AM05 gives WCo3 (Pm-3n) (spins alternating (111) planes) (remark: doubtful: it includes the strain energy of another functional's geometry) an energy relative to the ferromagnetically initialized state of -54.05 meV per Co atom.